DFT results

HSE06 (partly with r2SCAN force constants) + T-matrix and Boltzmann transport predicts that Sb on Al's site in zinc-blende AlAs [F-43m] (neutral, 1e20 defects/cm³) (remark: the same calculation in r2SCAN missed its lab check; from a small supercell, whose images affect the defect strongly; the force constants are rough) has a mean phonon-defect scattering rate (0.5 THz) of 0.40 ns⁻¹, a mean phonon-defect scattering rate (1 THz) of 20 ns⁻¹, a mean phonon-defect scattering rate (1.5 THz) of 280 ns⁻¹, a mean phonon-defect scattering rate (2 THz) of 95 ns⁻¹, a mean phonon-defect scattering rate (3 THz) of 79 ns⁻¹ and a mean phonon-defect scattering rate (4 THz) of 65 ns⁻¹.